zinc-blende GaAs in F-43m, Y on Ga's site, in its lowest form at each charge | r2SCAN | isotropic elastic dipole in charge state 0 (positive for lattice expansion): 9.5 eV